Calculated properties

* LuFeC2 (Amm2): DFT-PBEsol crystal density 9.51 g/cm^3, signed distance to the hull of all other phases (positive above) -19 meV per atom, Fermi-level density of states 0.55 per eV per atom
* cubic Na₃SbSe₄(110): r²SCAN+rVV10 γ_surf 0.33 J m⁻²
* Ni₂MnY₂Si₅ (Ibam, No. 72): DFT (r2SCAN) formation enthalpy -0.74 eV per atom
* CuSrC (I4/mmm, No. 139): DFT (r2SCAN) mean atomic volume 19.9 Å³ per atom